At the r2SCAN with half a core hole level, an O atom (neighbours Zn at 2.02 Å (which has 3 O), Zn at 2.03 Å (5 O), In at 2.06 Å (5 O), In at 2.15 Å (5 O); 2.67 Å from the defect) at an O vacancy (charge 0; the missing O was bonded to 3 In and 1 Zn; nearest metals Zn at 1.8 Å, In at 2.0 Å, In at 2.5 Å, In at 2.7 Å and Zn at 2.8 Å) in amorphous In-Zn mixed oxide with a molar In-to-Zn ratio of 1:1 (remark: such values missed their lab check; a learned potential made the glass) shows an O K-edge absorption onset shift relative to the same atom without the defect of -0.51 eV and an O K-edge XAS centroid shift vs. the same atom in the defect-free structure of -0.14 eV. According to LAK with a full core hole on r2SCAN geometries, an O atom (neighbours Ga at 1.89 Å (which has 4 O), Zn at 2.00 Å (4 O), Zn at 2.12 Å (4 O), Zn at 2.13 Å (4 O); 2.41 Å from the defect) at an O vacancy (charge 0; the missing O was bonded to 1 In and 3 Zn; nearest metals In at 1.5 Å, Zn at 2.0 Å, Zn at 2.1 Å, Zn at 2.2 Å and Ga at 3.9 Å) in amorphous InGaZnO₄ (a-InGaZnO₄) (remark: such values missed their lab check; a learned potential made the glass) has an O K-edge absorption onset shift relative to the same atom without the defect of -0.11 eV and an O K-edge XAS centroid shift vs. the same atom in the defect-free structure of -0.14 eV. According to LAK with a full core hole on r2SCAN geometries, an O atom (neighbours Ga at 1.87 Å (which has 4 O), Zn at 2.01 Å (4 O), In at 2.09 Å (5 O); 2.37 Å from the defect) at an O vacancy (charge +2; the missing O was bonded to 2 In and 1 Zn; nearest metals Zn at 2.1 Å, In at 2.4 Å, In at 2.4 Å, Zn at 3.0 Å and In at 3.3 Å) in amorphous In-Ga-Zn-O (In:Ga:Zn = 5:1:6) (remark: such values missed their lab check; a learned potential made the glass; includes a lasting rearrangement of the glass) has an O K-edge absorption onset shift relative to the same atom without the defect of -0.54 eV and an O K-edge XAS centroid shift vs. the same atom in the defect-free structure of -0.14 eV. At the r2SCAN with a full core hole level, an O atom (of a hydroxyl; neighbours Zn at 2.01 Å (which has 4 O), Zn at 2.12 Å (4 O), In at 2.14 Å (5 O); H at 1.011 Å; 1.01 Å from the defect) at interstitial H (charge +1; as a hydroxyl; nearest metals Zn at 2.3 Å, Zn at 2.4 Å, Zn at 2.4 Å, In at 2.5 Å and Zn at 2.6 Å) in amorphous In-Ga-Zn-O (In:Ga:Zn = 1:1:4) (remark: such values missed their lab check; a learned potential made the glass; includes a lasting rearrangement of the glass) shows an O K-edge absorption onset shift relative to the same atom without the defect of 1.60 eV and an O K-edge XAS centroid shift vs. the same atom in the defect-free structure of 1.45 eV.